{"compound": "tetragonal RuRh₄Al₅", "space_group": "P4/mmm, #123", "method": "r²SCAN", "ρ_calc [g/cc]": 8.146, "average distance from each atom to its closest neighbor [Å]": 2.556, "lattice parameter a [Å]": 2.981, "c-axis length [Å]": 14.86, "avg. NN distance at the Rh site (14 neighbors) [Å]": 2.755}
{"compound": "Sc4ZrTi3In4", "space_group": "C2/m", "method": "HISS", "remark": "doubtful: the cell isn't fully relaxed", "V/N [Å3/atom]": 22}
{"compound": "orthorhombic RuIn₂", "space_group": "Fddd, #70", "method": "r²SCAN", "ρ_calc [g/cc]": 9.971, "average distance from each atom to its closest neighbor [Å]": 2.792, "lattice parameter a [Å]": 5.221, "unit-cell edge length b [Å]": 8.868, "c-axis length [Å]": 9.516, "avg. NN distance at the In site (10 neighbors) [Å]": 2.922}
{"compound": "K2AgIrH6", "space_group": "P-3m1", "method": "HSE06", "remark": "without LO-TO splitting", "top zone-centre optical mode [cm⁻¹]": 2015}